Within r²SCAN+rVV10, triclinic MoPt2Se2S3Te (P1, no. 1) is found to have a mean distance from S to its 3 nearest neighbours of 2.427 Å.